Calculated properties

## UIr2Ge2 [P4/nmm, #129]
r2SCAN meta-GGA results
D(EF) with spin-orbit interaction: 0.77 per eV per atom

## Ba3Sc2ZrO9 [P-3m1, #164]
HSE06 hybrid DFT results
highest O on-site moment magnitude within atom-centered spheres: 0.44 μB

## CaPd2Al5 [Immm]
r2SCAN meta-GGA results
orbital-resolved DOS at EF for Ca 3d (eV⁻¹ per Ca atom): 0.26
orbital-resolved DOS at EF for Pd 4d (eV⁻¹ per Pd atom): 0.14
orbital-resolved DOS at EF for Al 3p (eV⁻¹ per Al atom): 0.28

## Ca4MgPd5 [P4/mmm, #123]
r2SCAN meta-GGA results
interband part of Im ε(ω) at a photon energy of 3 eV: 5.2
interband part of Im ε(ω) at a photon energy of 5 eV: 3.6

## RbNdBeF6 [P2_1/m, #11]
r2SCAN meta-GGA results
energy separation ΔE to the next valence band: 0.00 eV

## LiIrGe [P4/nmm]
r2SCAN meta-GGA results
calculated band gap: 0.00 eV

## Zr6IrGe2 [P-62m]
r2SCAN meta-GGA results
E_form: -0.73 eV atom⁻¹

## Na2TlAg3Cl6 [C2/m]
r²SCAN+rVV10 results
atomic volume: 22.9 Å³/atom

## KYCdCl6 [P-31c]
r²SCAN+rVV10 results
hole effective mass in the ab plane: 8.6 mₑ
hole eff. mass (c direction): 21 mₑ

## SrCu2As2 [I4/mmm, #139]
r2SCAN meta-GGA results
average QTAIM charge of Sr: 1.43 e
average QTAIM charge of Cu: 0.13 e
average QTAIM charge of As: -0.84 e

## BaSr2Au4 [I-42d]
r2SCAN meta-GGA results
ħω_p: 2.32 eV
Fermi-surface rms average of vF: 4.00 ×10⁵ m/s
product of resistivity and mean free path: 38.9 ×10⁻¹⁶ Ω m²
ωp,min: 2.29 eV
largest principal plasma frequency: 2.38 eV
product of bulk resistivity and mean free path (ρ0λ) along the optimal axis: 38.7 ×10⁻¹⁶ Ω m²

## Cs2Co(SO4)2·6H2O [P21/c]
r²SCAN+U results
energy above the convex hull: 0.0 meV atom⁻¹
crystal density: 2.87 g/cm3

## Rb3KCdCl6 [R-3c, #167]
r²SCAN with spin–orbit coupling results
energy separation of the spin-split valence bands: 0.00 meV
valence-band linear Rashba/Dresselhaus spin-splitting coefficient: 0.00 eV Å
conduction-band spin splitting: 0.00 meV
linear spin-splitting coefficient of the conduction band: 0.00 eV Å

## TiPdZn [P4/nmm, #129]
r2SCAN meta-GGA results
Zn–Zn nearest-neighbor distance: 2.62 angstrom
shortest Pd–Zn distance: 2.65 angstrom
shortest Ti–Pd distance: 2.70 angstrom

## K6InS4Cl [P6_3mc, #186]
r²SCAN+rVV10 results
E_form: -1.49 eV atom⁻¹

## Sr4Pd2Ag3 [C2/m, #12]
r2SCAN meta-GGA results
ρλ along the worst axis: 50.7 ×10⁻¹⁶ Ω m²

## Na5AgCl6 [C2/m, #12]
r2SCAN meta-GGA results
EFG tensor eigenvalue Vzz for Ag: -0.096 ×10²¹ V/m²
EFG asymmetry (Ag): 0.23

## Ti3AlN [Cmcm]
r2SCAN meta-GGA results
shortest Ti–N distance: 2.06 angstrom
shortest Ti–Al distance: 2.73 angstrom

## Sc3Co2Pd [P4/mmm, #123]
r2SCAN meta-GGA results
atomic volume: 16.3 Å³/atom

## Mn2ZrGe4O12 [P4/nbm, #125]
r²SCAN+U results
band gap pressure coefficient: -21.6 meV/GPa
calculated volume deformation potential of the band gap aV: 3.08 eV
calculated V(∂Eg^dir/∂V): 3.08 eV
volume dependence of the magnetic moment, ∂ln m/∂ln V: 0.04
bulk modulus of elasticity: 142 GPa

## Ag3InZrTe4 [P-43m]
r²SCAN+rVV10 shifted to the HSE06 gap results
direct-transition absorption coefficient α(589 nm): 3.9 per μm
ideal solar cell efficiency for a 0.5 μm thick absorber with direct absorption only: 23.3 %

## Pr(OH)2Cl [P2_1/m, #11]
r2SCAN meta-GGA results
remark: 4f levels left out
energy above the convex hull: 0.0 meV atom⁻¹
crystal density: 4.48 g/cm3

## C4H14CdCl2N2O5S [P2_1, #4]
r²SCAN+rVV10 results
electron m* (∥ b): 0.67 mₑ
me* (11° from [101]): 0.84 mₑ
me* (12° from [10−1]): 1.1 mₑ

## C13H12ClNO2 [P-1]
r²SCAN+rVV10 results
B0: 11 GPa

## Ti3MoRh [Cmcm]
r2SCAN meta-GGA results
atomic volume: 15.5 Å³/atom

## Ca2CoIrO6 [P-1, #2]
r²SCAN+U results
energy above the convex hull: 33 meV atom⁻¹
crystal density: 6.14 g/cm3
ΔEf with SOC: -2.024 eV atom⁻¹

## KTiVCl6 [C2/c, #15]
r²SCAN+U+rVV10 results
atomic volume: 26.6 Å³/atom

## Tl2Pu2Cl7 [Cmmm, #65]
r²SCAN+rVV10 results
volume magnetization μ0M: 0.39 T
spin polarization at EF: 100 %

## K3ScCr2Se6 [C2/m, #12]
r2SCAN meta-GGA results
depth of the opposite-spin VBM below the overall VBM: 0.10 eV
spin splitting between the conduction band edges: 0.51 eV

## LiAgHfSe3 [P2_1/m, #11]
r²SCAN shifted to the HSE06 gap results
refractive index in the long-wavelength limit: 2.78
electronic dielectric constant: 7.74
refractive index n (λ = 589 nm): 3.44
birefringence Δn at long wavelengths: 0.261
double refraction for 589 nm light: 0.959
threshold energy for direct absorption of 1 per micrometer: 2.05 eV

## CaNi12B6 [R-3m, #166]
r2SCAN meta-GGA results
E_form: -0.36 eV atom⁻¹

## K2PuO4 [I4/mmm, #139]
r2SCAN meta-GGA results
atomic volume: 17.3 Å³/atom